First-principles data

compound & symmetry & system & method & remark & CBM effective mass [m_0] \\
\hline
AlB$_{3}$N$_{4}$ & Imm2 & at 1.5 GPa & PBE+D3(BJ) & - & 0.73 \\
In$_{2}$SeS & P$\bar{6}$m2 & +1.6% biaxial strain in the (0001) plane, other dimensions held & PBE+D3(BJ) & - & 0.08 \\
ScGe$_{2}$SbTe$_{5}$ & P3m1 & +0.75% biaxial strain in the (0001) plane & DFT-LDA & - & 0.67 \\
Zn$_{6}$Te$_{5}$S & P31m & - & mBJ & - & 0.21 \\
Hf2ZrSnO8 & Pmm2 & - & PBEsol+U & - & 0.43 \\
ZrSSe & - & sheet & optB88-vdW & - & 0.43 \\
BiF$_{3}$ (bismuth trifluoride) & Pm$\bar{3}$m & - & PW91 & - & 0.44 \\
Pb$_{2}$SbBr & P3m1 & +1.5% biaxial strain in the (0001) plane, other dimensions held & DFT (PBE) & - & 0.36 \\
tetragonal bismuth oxybromide & P4/nmm & - & DFT-LDA & - & 0.38 \\
RbBSe$_{3}$ & P2$_{1}$/c & +0.8% biaxial strain in the (100) plane & r2SCAN+D3(BJ) & - & 1.04 \\
cubic SrZrO3 & Pm-3m & - & DFT (PBEsol) & - & 0.48 \\
rock-salt RbBr & Fm-3m & - & DFT (PBE) & - & 0.39 \\
Mg$_{2}$SiO$_{4}$ (magnesium orthosilicate) & Fd$\bar{3}$m & -0.8% uniaxial strain along [110] & DFT (PBEsol) & - & 0.39 \\
Na$_{2}$BaMgPNO$_{8}$ & P3 & +3.6% uniaxial strain along [11-20] & GLLB-SC & - & 0.85 \\
InGa2AlO6 & R3 & - & PBE+D3 & - & 0.23 \\
In$_{3}$GaAl$_{2}$N$_{6}$ & P3m1 & -0.75% uniaxial strain along [1-100] & DFT (PBEsol) & - & 0.11 \\
CsScCl$_{4}$ & P4$_{2}$/nmc & +2% biaxial strain in the (001) plane & DFT (PBEsol) & doubtful & 4.07 \\
PbSiO4 & I-4 & - & DFT (PBE) & - & 0.78 \\
LiBS2 & R3m & at 2 GPa & AM05 & - & 0.44 \\
MgZnSe2 & Cm & - & r2SCAN meta-GGA & - & 0.18 \\
chalcopyrite zinc tin phosphide & I$\bar{4}$2d & - & r2SCAN meta-GGA & - & 0.10 \\
Sr2MgWO6 & Fm-3m & - & revTPSS & doubtful & 1.07 \\
SiGe & C2/c & at 1 GPa & GFN1-xTB (tight binding) & doubtful: the gap is so narrow that the bands may be inverted & 0.31 \\
Cs2Ba2Cl3Br3 & Pmm2 & on the lattice of Cs2Pb2Cl3Br3 & r2SCAN meta-GGA & - & 0.43 \\